Simulation summary

* hexagonal Ge2 Nb3 Si1 Ti3(101̄0) surface [P6̄2m, hexagonal], d_slab = 11.8 Å: r²SCAN N(E) within ~0.2 eV of E_F 0.688 states/eV per atom
* Pd6SiSb2 [P-62m], (10-10) surface, 6.0 Å film: LDA N(E) within ~0.2 eV of E_F 0.513 states/eV per atom
* trigonal Co3 Fe1 Ni8(101̄0) surface [P3̄1m, trigonal], d_slab = 3.7 Å: HSEsol (remark: doubtful: the cells may be in different spin or electronic states, so their differences needn't come from the stated change) N(E) within ~0.2 eV of E_F 0.220 states/eV per atom, spin polarization around the Fermi energy 9.59 %, largest single-site spin moment (m_max) 3.325 μ_B
* rhombohedral Ag2 Au1 Pt1(112̄0) surface [R3̄m, rhombohedral], d_slab = 8.4 Å: r²SCAN (remark: doubtful) N(E) within ~0.2 eV of E_F 0.579 states/eV per atom
* rhombohedral Ge1 Mo1 O2(112̄0) surface [R3̄m, rhombohedral], d_slab = 8.4 Å: BLYP N(E) within ~0.2 eV of E_F 0.307 states/eV per atom
* UPt3 [P63/mmc]: PBEsol+SOC (remark: doubtful) N(E) within ~0.2 eV of E_F 1.753 states/eV per atom, largest single-site spin moment (m_max) 0.835 μ_B, max. abs. orbital moment on a single atom 1.306 μ_B; vs measured: ordered moment = 0.02 μB (MgCd3 type, for U, approximate value, neutron diffraction)
* HfWSi [Pnma], (100) surface, 13.8 Å film: LDA N(E) within ~0.2 eV of E_F 0.515 states/eV per atom
* Au4 Cu2 Zn3, thin film exposing the (001) face, thickness t ≈ 12 Å (ordered-cell indices), Cd substitution at the outermost Au sites: BEEF-vdW N(E) within ~0.2 eV of E_F 0.316 states/eV per atom
* C1 Y3, thin film exposing the (112̄0) face, roughly 7 Å in thickness, outermost Y sites occupied by La: r²SCAN N(E) within ~0.2 eV of E_F 0.817 states/eV per atom
* tetragonal Mo1 Ta4 V1 [P4/mmm, tetragonal]: PBEsol N(E) within ~0.2 eV of E_F 1.179 states/eV per atom, Hill-averaged shear modulus G_H 69.59 GPa, modulus of elasticity (Hill average) 188.7 GPa, single-crystal elastic constant C11 349.8 GPa, single-crystal elastic constant C12 146.1 GPa, single-crystal elastic constant C13 161.8 GPa
* tetragonal Au2 In1 Sb1(110) surface [P4/mmm, tetragonal], d_slab = 8.4 Å: rev-vdW-DF2 (remark: doubtful) N(E) within ~0.2 eV of E_F 0.370 states/eV per atom
* orthorhombic Ag1 Cu5(110) surface [Amm2, orthorhombic], d_slab = 6.7 Å: HSE06 N(E) within ~0.2 eV of E_F 0.262 states/eV per atom